Computed values

Task: estimate the r2SCAN+rVV10 result for Tl₂(BH₄)Br in R3m, No. 160.
Answer: computed min. direct gap 3.07 eV

Task: estimate the r2SCAN result for WTeSe in Pnma.
Answer: computed min. direct gap 1.31 eV